Calculated properties

Mg3Co4Ga in P4/mmm; r²SCAN (remark: doubtful: it relaxed to a cell whose proportions differ from the given one's by over 8%); net spin moment: 0.35 μ_B/atom